Computed values

Compound  System  Functional  Remark  avg. Ca Born effective charge (BEC, aa component) [e]  Site-averaged b-axis Born effective charge of calcium [e]  Mean Z*cc(Ca) [e]  avg. Na Born effective charge (BEC, aa component) [e]  Site-averaged b-axis Born effective charge of sodium [e]  Mean Z*cc(Na) [e]
perovskite-type CaTiO3 in which sodium replaces 4 of the calcium atoms and niobium replaces 4 of the titanium atoms in 8 formula units  SQS, no configurational averaging, zero stress, space group: P1, pseudocubic axes: a ≤ b ≤ c  PBEsol on r2SCAN+rVV10 geometries  not checked against measurements  2.40  2.44  2.42  1.10  1.09  1.11